## YRu2Ge2 in I4/mmm, tetragonal, fixed CaRu2Ge2 cell
HISS results
density of electronic states g(E) within roughly 0.2 eV on either side of the Fermi level: 0.316 states/eV per atom

## Ga3AlAsSb3 in P3m1, -3% uniaxial strain along [11-20], other dimensions held
r2SCAN+SOC results
density of electronic states g(E) within roughly 0.2 eV on either side of the Fermi level: 0.017 states/eV per atom
strain energy E_s: 8.654 meV/atom
tension-positive uniaxial stress: -3.461 GPa